Computed values

Formula; Symmetry; Theory; Result
Ca2ZnSnF8; P2/m; r2SCAN shifted to the HSE06 gap; "direct absorption onset at α = 1 μm⁻¹ 5.21 eV; calculated E_onset − Eg 0.74 eV; direct absorption onset at α = 10 μm⁻¹ 5.68 eV; α at 589 nm (direct transitions only) 0.00 per μm; limiting efficiency of a 0.5-micrometre-thick solar cell based on the direct absorption spectrum 0.0 %"
La₂Zn₃Ge₆; Cmcm; r2SCAN; bulk elastic modulus 78 GPa